First-principles data

Crystal	Symmetry	System	Method	Remark	Result
Ta₂BP	-	thin (112̄0)-oriented layer, ≈8-Å-thick layer with the outermost B substituted by C, indices in the ordered crystal's lattice basis	PBEsol	-	average distance from each atom to its closest neighbor 2.253 angstrom; thickness t measured between outermost atomic centres 7.231 angstrom; first-neighbor distance from a substitutional site to the film's host atoms 2.128 angstrom
InScN2	Pna21	(010) surface, 3.5 Å film	PBEsol	-	average distance from each atom to its closest neighbor 2.004 angstrom; slab thickness d between the centres of the outermost atoms 1.805 angstrom; minimum nearest-neighbour distance 1.985 angstrom
protactinium diantimonide	P4/nmm	(100)-oriented surface, 6.4 Å slab	r2SCAN	-	average distance from each atom to its closest neighbor 3.045 angstrom; slab thickness d between the centres of the outermost atoms 4.503 angstrom; minimum nearest-neighbour distance 2.982 angstrom
Ga₃As₂Sb	Imm2	(010)-oriented surface, 18.5 Å slab	PBEsol	-	average distance from each atom to its closest neighbor 2.492 angstrom; slab thickness d between the centres of the outermost atoms 17.01 angstrom; minimum nearest-neighbour distance 2.463 angstrom
ordered InTe₀.₂₅S₀.₇₅	-	nanosheet	PBE	-	average distance from each atom to its closest neighbor 2.592 angstrom; thickness t measured between outermost atomic centres 3.533 angstrom; lattice parameter along the a axis 5.922 angstrom; unit-cell parameter b 8.083 angstrom; mean nearest-neighbour (NN) distance of sulfur for a coordination number of 3 2.571 angstrom; mean nearest-neighbour (NN) distance of tellurium for a coordination number of 3 2.877 angstrom
TiSnSe₄	P2/m	nanosheet, 1L nanosheet	PBE+D3(BJ)	-	average distance from each atom to its closest neighbor 2.598 angstrom; thickness t measured between outermost atomic centres 3.186 angstrom; lattice parameter along the a axis 3.592 angstrom; unit-cell parameter b 6.560 angstrom
6H-cadmium iodide	P3̄m1	nanosheet, 4-layer slab	PBE+D3(BJ)	-	average distance from each atom to its closest neighbor 2.999 angstrom; thickness t measured between outermost atomic centres 24.05 angstrom; average layer-to-layer distance 6.861 angstrom
2H-tungsten ditelluride	-	nanosheet, 3-layer slab	rev-vdW-DF2	-	average distance from each atom to its closest neighbor 2.742 angstrom; thickness t measured between outermost atomic centres 17.79 angstrom; average layer-to-layer distance 7.073 angstrom
CsCl-type HfCo	-	(110)-oriented surface, 13.2 Å slab	PBEsol	not the ground state	average distance from each atom to its closest neighbor 2.624 angstrom; slab thickness d between the centres of the outermost atoms 11.11 angstrom; minimum nearest-neighbour distance 2.503 angstrom
Mo₂CSi	Pmn2₁	(100)-oriented surface, 4.5 Å slab	r2SCAN	-	average distance from each atom to its closest neighbor 2.121 angstrom; slab thickness d between the centres of the outermost atoms 3.284 angstrom; minimum nearest-neighbour distance 1.926 angstrom
MgPbS₂	Pmmn	(010)-oriented surface, 17.1 Å slab	r2SCAN	-	average distance from each atom to its closest neighbor 2.616 angstrom; slab thickness d between the centres of the outermost atoms 14.55 angstrom; minimum nearest-neighbour distance 2.572 angstrom
NiFe	P-6m2	(11-20) surface, 8.6 Å film	PBEsol	-	average distance from each atom to its closest neighbor 2.419 angstrom; slab thickness d between the centres of the outermost atoms 7.375 angstrom; minimum nearest-neighbour distance 2.402 angstrom
AlCu₂InO₄	P3̄m1	(112̄0)-oriented surface, 4.7 Å slab	PBE	-	average distance from each atom to its closest neighbor 1.868 angstrom; slab thickness d between the centres of the outermost atoms 3.376 angstrom; minimum nearest-neighbour distance 1.787 angstrom
ordered FeSe₀.₅Te₀.₅	P6̄m2	(112̄0)-oriented surface, 4.0 Å slab	PBE	-	average distance from each atom to its closest neighbor 2.543 angstrom; slab thickness d between the centres of the outermost atoms 3.314 angstrom; minimum nearest-neighbour distance 2.474 angstrom
rock-salt BaTe	Fm-3m	(110) surface, 14.7 Å film	PBEsol	-	average distance from each atom to its closest neighbor 3.394 angstrom; slab thickness d between the centres of the outermost atoms 12.27 angstrom; minimum nearest-neighbour distance 3.345 angstrom
Ag₃Br₂I	I4/mmm	(110)-oriented surface, 8.7 Å slab	PBEsol	-	average distance from each atom to its closest neighbor 2.808 angstrom; slab thickness d between the centres of the outermost atoms 6.382 angstrom; minimum nearest-neighbour distance 2.761 angstrom
O3-type sodium chromium disulfide	-	(112̄0)-oriented surface, 5.3 Å slab	r2SCAN	-	average distance from each atom to its closest neighbor 2.412 angstrom; slab thickness d between the centres of the outermost atoms 4.184 angstrom; minimum nearest-neighbour distance 2.244 angstrom
CrMoCN	P6̄m2	(112̄0)-oriented surface, 5.5 Å slab	PBEsol	doubtful	average distance from each atom to its closest neighbor 1.953 angstrom; slab thickness d between the centres of the outermost atoms 3.999 angstrom; minimum nearest-neighbour distance 1.871 angstrom
MgSnSb₂	R3m	(112̄0)-oriented surface, 4.6 Å slab	PBEsol	-	average distance from each atom to its closest neighbor 2.740 angstrom; slab thickness d between the centres of the outermost atoms 3.350 angstrom; minimum nearest-neighbour distance 2.720 angstrom
anatase-type zirconia	-	(110)-oriented surface, 4.2 Å slab	PBEsol	-	average distance from each atom to its closest neighbor 1.966 angstrom; slab thickness d between the centres of the outermost atoms 2.923 angstrom; minimum nearest-neighbour distance 1.928 angstrom
nickel germanide	-	thin (001)-oriented layer, ~9 Å thick, outermost Ge replaced by Si	PBEsol	-	average distance from each atom to its closest neighbor 2.289 angstrom; thickness t measured between outermost atomic centres 6.752 angstrom; first-neighbor distance from a substitutional site to the film's host atoms 2.212 angstrom
zinc-blende InSb	F-43m	(110) surface, 4.6 Å film	LDA	-	average distance from each atom to its closest neighbor 2.752 angstrom; slab thickness d between the centres of the outermost atoms 2.911 angstrom; minimum nearest-neighbour distance 2.752 angstrom
FeNiB₂	Pmc2₁	(010)-oriented surface, 3.9 Å slab	PBEsol	doubtful	average distance from each atom to its closest neighbor 1.862 angstrom; slab thickness d between the centres of the outermost atoms 2.662 angstrom; minimum nearest-neighbour distance 1.717 angstrom
PtNiSi2	Pmn21	(100) surface, 3.5 Å film	PBE	-	average distance from each atom to its closest neighbor 2.247 angstrom; slab thickness d between the centres of the outermost atoms 1.739 angstrom; minimum nearest-neighbour distance 2.201 angstrom
InGaAl₂Sb₄	Cm	(010)-oriented surface, 4.4 Å slab	r2SCAN	-	average distance from each atom to its closest neighbor 2.640 angstrom; slab thickness d between the centres of the outermost atoms 2.922 angstrom; minimum nearest-neighbour distance 2.603 angstrom
WMo3N2	Imm2	(010) surface, 4.2 Å film	PBE	-	average distance from each atom to its closest neighbor 2.102 angstrom; slab thickness d between the centres of the outermost atoms 2.532 angstrom; minimum nearest-neighbour distance 2.088 angstrom
CoCu₄	C2/m	(100)-oriented surface, 7.3 Å slab	PBEsol	-	average distance from each atom to its closest neighbor 2.457 angstrom; slab thickness d between the centres of the outermost atoms 6.396 angstrom; minimum nearest-neighbour distance 2.446 angstrom
HfSnS3Se	Cm	sheet, 2 layers	PBE+D3(BJ)	-	average distance from each atom to its closest neighbor 2.573 angstrom; thickness t measured between outermost atomic centres 9.011 angstrom; average layer-to-layer distance 5.905 angstrom
SnGe₂Sb₆Te₁₂	-	nanosheet	PBE	-	average distance from each atom to its closest neighbor 3.027 angstrom; thickness t measured between outermost atomic centres 11.01 angstrom; lattice parameter along the a axis 7.496 angstrom; mean nearest-neighbour (NN) distance of germanium for a coordination number of 6 3.034 angstrom; mean nearest-neighbour (NN) distance of tin for a coordination number of 6 3.133 angstrom
austenite (iron)	-	(001)-oriented surface, 3.5 Å slab	PBE	not the ground state	average distance from each atom to its closest neighbor 2.463 angstrom; slab thickness d between the centres of the outermost atoms 1.883 angstrom; minimum nearest-neighbour distance 2.463 angstrom
Bi4Sb2Te9	C2/m	sheet, 1 layer	PBE+D3(BJ)	-	average distance from each atom to its closest neighbor 3.049 angstrom; thickness t measured between outermost atomic centres 7.623 angstrom; lattice parameter along the a axis 4.309 angstrom; unit-cell parameter b 22.44 angstrom
Ga₂CO	P3m1	(112̄0)-oriented surface, 5.0 Å slab	PBE	-	average distance from each atom to its closest neighbor 1.937 angstrom; slab thickness d between the centres of the outermost atoms 3.666 angstrom; minimum nearest-neighbour distance 1.909 angstrom